First-principles data

ZrSnGe2O8 [P-1]
functional: GGA-PBEsol
remark: doubtful: the cell and its end members may not have kept one structure
energy of mixing from SnGeO4 and ZrGeO4 in the P21/c structure: -3.616 meV/atom

Cd2SeTe(11-20) surface [P3m1], 4.4 Å film
functional: HSE06@PBE
computed smallest direct gap: 2.933 eV

Ga2S3(11-20) surface [R-3], 9.3 Å film
functional: PET-OMat-S (machine-learned potential)
remark: doubtful: the cells may differ in a second way, such as a distortion that only some of them made, so their differences needn't come from the stated change
surface energy: -0.08 J/m²

L12 TiCo3(111) surface, 8.2 Å film
functional: GGA-PBEsol
magnetic moment: 0.73 μB per atom

Ta2Si [I4/mcm]
functional: DFT-LDA
lattice constant a: 6.091 Å
lattice constant c: 5.007 Å
density: 13.94 g/cm³
mean distance to the nearest neighbour: 2.569 Å
shortest distance between two atoms: 2.504 Å
lab value: a = 6.157 Å (tetragonal), density = 13.54 g/cm³ (X-ray)

Mo2SeTe3 [P3m1], neutral point defect V_Te (site 1 of 3), 24-atom cell
functional: DFT-LDA
remark: doubtful
net spin moment of the cell: 0.111 μB
largest spin moment on one atom: 0.043 μB

Li5Sn2 [R-3m]
functional: r2SCAN meta-GGA
lattice constant a: 4.700 Å
lattice constant c: 19.62 Å
lab value: a = 4.74, c = 19.85 Å

wurtzite BAs [P63mc], neutral B vacancy, 36-atom cell
functional: r²SCAN+D3(BJ)
remark: doubtful
net spin moment of the cell: 1.065 μB

BaSrHf2O6 [Cmmm]
functional: SevenNet-l3i5 (machine-learned potential)
bulk modulus: 153 GPa

GeSiO4(010) surface [Cmmm], 12.3 Å film
functional: GGA-PBEsol
ionization energy: 7.81 eV

CdCl2 [P-4m2]
functional: PET-MAD-S 1.6 (machine-learned potential)
remark: doubtful: it includes the strain energy of another functional's geometry
formation energy: -1.28 eV per atom
lab value: CdCl2 (R-3m): formation enthalpy = -391.5 kJ/mol (298 K)

Mg2ZnO3 [Immm]
functional: PET-OMAD-S (machine-learned potential)
volume: 9.5 Å³ per atom

RuCuAl4 [R-3m], point defect Sn_Al (10-fold site), 1 in 16
functional: r2SCAN meta-GGA
remark: doubtful: it includes the strain energy of another functional's geometry
substitution energy: 0.51 eV

ZrTiSi2 [P21/m], (100) surface, 15.4 Å film
functional: r2SCAN meta-GGA
work function: 3.51 eV

scheelite-type NaO4I(001) surface, 14.7 Å film
functional: r2SCAN meta-GGA
mean distance to the nearest neighbour: 1.891 Å
distance between the film's outermost nuclei: 13.84 Å
shortest distance between two atoms: 1.770 Å

AuAg(11-20) surface [R-3m], 7.3 Å film
functional: GGA-PBEsol
work function: 4.67 eV